{"compound": "(0001) surface of β-Si₃N₄ with NH₂ and NH coverages of 6.0 and 6.0 nm⁻²", "system": "N atom (in C7H13N2Zr; bonded to 2 C and Zr; accepting an H bond from N) of the adsorbed product of the step N-Zr(C5H5)(NMe2)2* + NH3 → N-Zr(C5H5)(NH2)(NMe2)* + HNMe2 (earlier: ZrCp(NMe2)3 binds at N-H and loses NMe2 as HNMe2), θ = 0.67 nm⁻²", "method": "PBEsol ΔSCF on r2SCAN+rVV10 geometries", "remark": "its lab check passed, but had no case like this; the product may have lower forms", "N 1s XPS binding energy referred to the vacuum level of the surface before adsorption and calibrated to a single measured peak [eV]": 401.93, "N 1s binding energy shift relative to the substrate peak [eV]": 1.38}
{"compound": "dehydrated amorphous SiO₂ with strained, exposed Si sites and 1.4 free OH/nm²", "system": "N atom (in C8H24N4Ta; bonded to 2 C and Ta; accepting an H bond from O; one of 4 alike) of reacted Ta(NMe2)5 (split into C8H24N4Ta (on O) and C2H6N (on Si)), θ = 0.69 nm⁻²", "method": "PBEsol ΔSCF on r2SCAN+rVV10 geometries", "remark": "its lab check passed, but had no case like this; one small patch, and a learned potential made the glass; the surface is metastable, as it has a lower form; other products may be lower", "N 1s XPS binding energy referred to the vacuum level of the surface before adsorption and calibrated to a single measured peak [eV]": 403.62}